Calculated properties

## PbVO₂H (space group P4/mmm), cell parameters taken from BaVO₂H
r²SCAN results
magnetic moment per atom: 0.4 μB per atom

## NbReSSe3 (space group P3m1)
rVV10 results
magnetic moment per atom: 0.0 μB per atom

## Zn2HfO4 (space group C2/m)
GGA-PBEsol results
remark: without LO-TO splitting
maximum zone-center phonon frequency (no LO-TO splitting): 727 1/cm

## Mg₂HgZn₅Se₈ (space group P3m1), -1.5% [112̄0] uniaxial strain
HSE results
calculated bandgap: 1.5 eV